Simulation summary

a-InGaZnO (In:Ga:Zn = 1:4:1), metal with a share of the trapped electrons at interstitial H (charge -1; with two electrons trapped on metals) by LAK ΔSCF on r²SCAN geometries (remark: not checked against measurements; a learned potential made the glass; without the cell's charged background, about 0.2 eV higher per unit of positive charge; some sites may ionize in a larger cell; most sites include a lasting rearrangement of the glass; most sites are probably less stable than at charge +1) -> site-averaged In 3d CLS (9 In sites, site BE minus mean In BE in the defect-free film) -0.48 eV, In 3d CLS (min. of 9 In sites, site BE minus average In BE in the defect-free film) -0.86 eV, In 3d binding energy minus its mean over In atoms in the defect-free film, highest of 9 sites where the atom in question is In -0.02 eV
all-amorphous HfO2-on-In2O3 stack, In atom (bonded to 5 O at 2.09 to 2.19 Å; 2.6 Å from the defect's centre; 2.4 Å into the amorphous In2O3 from the interface) at an O vacancy with added 2 H (charge +4; 2.1 Å into the amorphous In2O3 from the interface) in a stack by r²SCAN ΔSCF on HSE06 geometries (remark: atoms' shifts narrowly missed their lab check; one small model of the interface; the passivant doesn't stay bonded at the defect) -> ΔEB(In 3d) referenced to the average line position inside the a-In2O3 layer without the defect 0.27 eV
amorphous Al2O3 on amorphous InGaZn4O7, In atom (bonded to 6 O at 2.09 to 2.48 Å; 3.6 Å into the amorphous InGaZn4O7 from the interface) in a stack by r²SCAN ΔSCF on HSE06 geometries (remark: atoms' shifts narrowly missed their lab check; one small model of the interface) -> EB − ⟨EB⟩ for In 3d (average taken inside the amorphous InGaZn4O7) 0.06 eV
amorphous InGaZnO4 quenched at 3 K/ps, In atom (neighbours O at 2.08, 2.09, 2.15, 2.17, 2.18 and 2.41 Å; nearest metal Zn at 2.99 Å), defect-free, quenched sample 7 by r²SCAN ΔSCF (remark: not checked against measurements; a learned potential made the glass) -> In 3d chemical shift in binding energy, referenced to the average of all In sites in the defect-free film -0.39 eV
all-amorphous Al2O3-on-InGaZnO4 stack, In atom (bonded to 5 O at 2.00 to 2.43 Å; 2.1 Å from the defect's centre; 1.1 Å into the amorphous InGaZnO4 from the interface) at an O vacancy (charge +2; 0.4 Å into the amorphous Al2O3 from the interface) in a stack by PBEsol ΔSCF on HSE06 geometries (remark: atoms' shifts narrowly missed their lab check; one small model of the interface; includes a wider rearrangement of the stack; atoms move off their sites) -> In 3d core-level shift relative to the same atom in the defect-free structure -0.01 eV, In 3d initial-state shift referenced to the same atom without the defect -0.01 eV, ΔEB^final(In 3d), screening term only, vs. the same atom without the defect 0.00 eV
a-InGaZnO (In:Ga:Zn = 3:2:1), metal with a share of the trapped electrons at an O vacancy holding one H (charge -1; with two electrons trapped on metals) by HSE06 ΔSCF on r²SCAN geometries (remark: not checked against measurements; a learned potential made the glass; without the cell's charged background, about 0.2 eV higher per unit of positive charge; most sites may ionize in a larger cell; some sites include a lasting rearrangement of the glass; most sites are probably less stable than at charge +1) -> site-averaged In 3d CLS (9 In sites, site BE minus mean In BE in the defect-free film) -0.60 eV, In 3d CLS (min. of 9 In sites, site BE minus average In BE in the defect-free film) -1.05 eV, In 3d binding energy minus its mean over In atoms in the defect-free film, highest of 9 sites where the atom in question is In -0.11 eV
amorphous Al2O3 film on bixbyite-phase In2O3(001), In atom (bonded to 5 O at 2.06 to 2.38 Å; 2.5 Å from the defect's centre; 0.9 Å into the bixbyite In2O3 from the interface) at an O vacancy (charge +2; 1.2 Å into the amorphous Al2O3 from the interface) in a stack by PBEsol ΔSCF on HSE06 geometries (remark: atoms' shifts narrowly missed their lab check; one small model of the interface) -> core-level In 3d binding-energy shift (relative to the mean line inside the bixbyite In2O3 without the defect) 1.06 eV, initial-state part of the In 3d shift (relative to the mean line inside the bixbyite In2O3 without the defect) 0.96 eV, final-state (screening) part of the In 3d shift (relative to the mean line inside the bixbyite In2O3 without the defect) 0.10 eV
a-InGaZnO (In:Ga:Zn = 2:3:1), In atom (neighbours O at 2.07, 2.09, 2.18 and 2.27 Å; H at 1.79 Å; nearest metal Ga at 3.04 Å; 1.79 Å from the defect) at interstitial H (charge -1; as H on metal; nearest metals In at 1.8 Å, In at 2.1 Å, Ga at 2.9 Å, In at 3.0 Å and Ga at 3.4 Å) by LAK ΔSCF on r²SCAN geometries (remark: not checked against measurements; a learned potential made the glass; usually not the lowest form at this charge; without the cell's charged background, about 0.2 eV higher per unit of positive charge) -> In 3d chemical shift in binding energy, referenced to the average of all In sites in the defect-free film -0.46 eV
a-InGaZnO (In:Ga:Zn = 3:1:1), In atom (neighbours O at 2.03, 2.04, 2.08 and 2.12 Å; nearest metal In at 3.22 Å; 2.35 Å from the defect) at an O vacancy (charge +2; the missing O was bonded to 4 In; nearest metals In at 2.4 Å, Ga at 2.4 Å, In at 2.6 Å, In at 2.7 Å and In at 2.7 Å) by LAK ΔSCF on r²SCAN geometries (remark: not checked against measurements; a learned potential made the glass; the structure isn't a minimum in HSE06; without the cell's charged background, about 0.2 eV higher per unit of positive charge) -> In 3d chemical shift in binding energy, referenced to the average of all In sites in the defect-free film 0.76 eV
a-InGaZnO (In:Ga:Zn = 4:1:1), In atom (neighbours O at 2.06, 2.10, 2.10, 2.12 and 2.25 Å; nearest metal In at 3.05 Å), defect-free, quenched sample 2 by r²SCAN ΔSCF (remark: not checked against measurements; a learned potential made the glass) -> In 3d chemical shift in binding energy, referenced to the average of all In sites in the defect-free film -0.03 eV
In-Zn-O in the amorphous phase (In:Zn at. ratio 1:1), In atom (with a share of the trapped electrons; neighbours O at 2.08, 2.18, 2.33 and 2.57 Å; nearest metal Zn at 2.82 Å; 3.64 Å from the defect) at interstitial H (charge -1; as a hydroxyl; nearest metals Zn at 2.4 Å, Zn at 2.4 Å, Zn at 2.5 Å, In at 2.7 Å and In at 3.0 Å) by r²SCAN ΔSCF (remark: not checked against measurements; a learned potential made the glass; it may ionize in a larger cell; metals trap two of the electrons, and in HSE06 such forms are almost never as stable as charge +1; without the cell's charged background, about 0.2 eV higher per unit of positive charge) -> In 3d chemical shift in binding energy, referenced to the average of all In sites in the defect-free film -0.58 eV
In2O3 with an amorphous structure, In atom (neighbours O at 2.05, 2.13, 2.17 and 2.20 Å; H at 1.82 Å; nearest metal In at 3.24 Å; 1.82 Å from the defect) at interstitial H (charge -1; as H on metal; nearest metals In at 1.8 Å, In at 2.0 Å, In at 2.5 Å, In at 3.3 Å and In at 3.7 Å) by r²SCAN ΔSCF (remark: not checked against measurements; a learned potential made the glass; usually not the lowest form at this charge; without the cell's charged background, about 0.2 eV higher per unit of positive charge) -> In 3d chemical shift in binding energy, referenced to the average of all In sites in the defect-free film -0.07 eV
amorphous In-Ga oxide (In:Ga = 3:1), In atom (with a share of the trapped electrons; neighbours O at 2.20, 2.22, 2.32 and 2.45 Å; nearest metal In at 3.05 Å; 3.1 Å from the defect) at interstitial H (charge -1; as a hydroxyl; nearest metals In at 2.6 Å, Ga at 2.6 Å, In at 2.8 Å, In at 2.8 Å and In at 3.1 Å) by HSE06 ΔSCF on r²SCAN geometries (remark: not checked against measurements; a learned potential made the glass; it may ionize in a larger cell; metals trap two of the electrons, and in HSE06 such forms are almost never as stable as charge +1; includes a lasting rearrangement of the glass; without the cell's charged background, about 0.2 eV higher per unit of positive charge) -> In 3d chemical shift in binding energy, referenced to the average of all In sites in the defect-free film -0.85 eV
a-InGaZnO (In:Ga:Zn = 1:3:6), In atom (neighbours O at 2.06, 2.11, 2.27, 2.30 and 2.54 Å; H at 2.04 Å; nearest metal Ga at 3.21 Å; 1.82 Å from the defect) at an O vacancy holding one H (charge +1; as H on metal; the missing O was bonded to 2 In, 1 Ga and 1 Zn; nearest metals In at 1.8 Å, Zn at 2.2 Å, Ga at 2.2 Å, In at 2.5 Å and Zn at 3.4 Å) by HSE06 ΔSCF on r²SCAN geometries (remark: not checked against measurements; a learned potential made the glass; includes a lasting rearrangement of the glass; without the cell's charged background, about 0.2 eV higher per unit of positive charge) -> In 3d chemical shift in binding energy, referenced to the average of all In sites in the defect-free film 0.37 eV
a-InGaZnO (In:Ga:Zn = 1:1:2), In atom (with a share of the trapped electrons; neighbours O at 2.11, 2.15, 2.42 and 2.63 Å; nearest metal Zn at 2.56 Å; 1.63 Å from the defect) at an O vacancy (charge 0; the missing O was bonded to 1 In and 3 Zn; nearest metals In at 1.6 Å, Zn at 1.8 Å, Zn at 2.3 Å, Zn at 2.4 Å and Ga at 3.6 Å) by HSE06 ΔSCF on r²SCAN geometries (remark: not checked against measurements; a learned potential made the glass) -> In 3d chemical shift in binding energy, referenced to the average of all In sites in the defect-free film -0.12 eV
a-InGaZnO (In:Ga:Zn = 2:1:3), In atom (with a share of the trapped electrons; neighbours O at 2.19, 2.31, 2.38 and 2.46 Å; nearest metal Zn at 3.14 Å; 3.68 Å from the defect) at interstitial H (charge -1; as a hydroxyl; nearest metals In at 2.5 Å, Zn at 2.7 Å, In at 2.8 Å, In at 2.8 Å and In at 3.1 Å) by r²SCAN ΔSCF (remark: not checked against measurements; a learned potential made the glass; it may ionize in a larger cell; metals trap two of the electrons, and in HSE06 such forms are almost never as stable as charge +1; includes a lasting rearrangement of the glass; without the cell's charged background, about 0.2 eV higher per unit of positive charge) -> In 3d chemical shift in binding energy, referenced to the average of all In sites in the defect-free film -0.65 eV
a-InGaZnO (In:Ga:Zn = 4:2:3), In atom (neighbours O at 2.04, 2.07, 2.11, 2.19 and 2.34 Å; nearest metal Ga at 3.31 Å; 2.31 Å from the defect) at an O vacancy (charge +2; the missing O was bonded to 3 In; nearest metals In at 2.3 Å, In at 2.4 Å, In at 2.7 Å, Ga at 3.0 Å and Zn at 3.1 Å) by r²SCAN ΔSCF (remark: not checked against measurements; a learned potential made the glass; includes a lasting rearrangement of the glass; without the cell's charged background, about 0.2 eV higher per unit of positive charge) -> In 3d chemical shift in binding energy, referenced to the average of all In sites in the defect-free film 0.59 eV
In-Zn-O in the amorphous phase (In:Zn at. ratio 1:5), In atom (neighbours O at 2.07, 2.10, 2.12, 2.13 and 2.15 Å; nearest metal Zn at 3.04 Å), defect-free, quenched sample 2 by LAK ΔSCF on r²SCAN geometries (remark: not checked against measurements; a learned potential made the glass) -> In 3d chemical shift in binding energy, referenced to the average of all In sites in the defect-free film -0.16 eV
a-InGaZnO (In:Ga:Zn = 5:1:3), random atom, defect-free by LAK ΔSCF on r²SCAN geometries (remark: not checked against measurements; a learned potential made the glass) -> In 3d core-level binding energy shift relative to the In average in the defect-free film (maximum over 8 sites) 0.41 eV, 1σ width of the In 3d core-level shift (CLS) distribution for 8 sites 0.21 eV, O 1s core-level shift (CLS) averaged over 32 sites and referenced to the mean O binding energy in the defect-free film -0.06 eV, lowest O 1s core-level shift among 32 sites, relative to the mean O 1s binding energy of the defect-free film -0.89 eV, O 1s core-level binding energy shift relative to the O average in the defect-free film (maximum over 32 sites) 0.80 eV, 1σ width of the O 1s core-level shift (CLS) distribution for 32 sites 0.38 eV
a-InGaZnO (In:Ga:Zn = 1:2:1), In atom (with a share of the trapped electrons; neighbours O at 2.09, 2.10, 2.17 and 2.62 Å; nearest metal In at 2.73 Å; 3.89 Å from the defect) at an O vacancy holding one H (charge -1; as H on metal; the missing O was bonded to 1 Ga and 3 Zn; nearest metals Zn at 1.7 Å, Zn at 1.8 Å, Zn at 2.3 Å, Ga at 2.8 Å and In at 3.5 Å) by LAK ΔSCF on r²SCAN geometries (remark: not checked against measurements; a learned potential made the glass; metals trap two of the electrons, and in HSE06 such forms are almost never as stable as charge +1; without the cell's charged background, about 0.2 eV higher per unit of positive charge) -> In 3d chemical shift in binding energy, referenced to the average of all In sites in the defect-free film -0.50 eV
a-InGaZnO (In:Ga:Zn = 2:1:1), In atom (with a share of the trapped electrons; neighbours O at 2.07, 2.11 and 2.20 Å; nearest metal Zn at 2.63 Å; 4.41 Å from the defect) at interstitial H (charge -1; as a hydroxyl; nearest metals In at 2.5 Å, Zn at 2.6 Å, Ga at 2.6 Å, In at 2.6 Å and In at 3.0 Å) by r²SCAN ΔSCF (remark: not checked against measurements; a learned potential made the glass; it may ionize in a larger cell; metals trap two of the electrons, and in HSE06 such forms are almost never as stable as charge +1; includes a lasting rearrangement of the glass; without the cell's charged background, about 0.2 eV higher per unit of positive charge) -> In 3d chemical shift in binding energy, referenced to the average of all In sites in the defect-free film -0.88 eV
amorphous In-Ga oxide (In:Ga = 1:1), In atom (with a share of the trapped electrons; neighbours O at 2.12, 2.14 and 2.16 Å; H at 2.11 Å; nearest metal In at 2.83 Å; 2.11 Å from the defect) at an O vacancy holding one H (charge -1; as H on metal; the missing O was bonded to 2 In and 1 Ga; nearest metals Ga at 1.7 Å, In at 2.3 Å, In at 2.4 Å, Ga at 3.1 Å and In at 3.2 Å) by HSE06 ΔSCF on r²SCAN geometries (remark: not checked against measurements; a learned potential made the glass; metals trap two of the electrons, and in HSE06 such forms are almost never as stable as charge +1; without the cell's charged background, about 0.2 eV higher per unit of positive charge) -> In 3d chemical shift in binding energy, referenced to the average of all In sites in the defect-free film -0.17 eV
In-Zn-O in the amorphous phase (In:Zn at. ratio 1:2), In atom (with a share of the trapped electrons; neighbours O at 2.07, 2.11, 2.26 and 2.33 Å; nearest metal In at 3.05 Å; 2.78 Å from the defect) at interstitial H (charge -1; as a hydroxyl; nearest metals Zn at 2.4 Å, Zn at 2.5 Å, In at 2.6 Å, In at 2.6 Å and In at 2.8 Å) by HSE06 ΔSCF on r²SCAN geometries (remark: not checked against measurements; a learned potential made the glass; it may ionize in a larger cell; metals trap two of the electrons, and in HSE06 such forms are almost never as stable as charge +1; includes a lasting rearrangement of the glass; without the cell's charged background, about 0.2 eV higher per unit of positive charge) -> In 3d chemical shift in binding energy, referenced to the average of all In sites in the defect-free film -0.63 eV
amorphous In-Ga-Zn oxide (In:Ga:Zn = 2:2:1), In atom (neighbours O at 2.15, 2.18, 2.18, 2.18 and 2.31 Å; H at 1.89 Å; nearest metal Ga at 3.02 Å; 1.89 Å from the defect) at interstitial H (charge -1; as H on metal; nearest metals In at 1.9 Å, In at 1.9 Å, Zn at 3.0 Å, Ga at 3.3 Å and In at 3.4 Å) by LAK ΔSCF on r²SCAN geometries (remark: not checked against measurements; a learned potential made the glass; usually not the lowest form at this charge; without the cell's charged background, about 0.2 eV higher per unit of positive charge) -> In 3d chemical shift in binding energy, referenced to the average of all In sites in the defect-free film -0.07 eV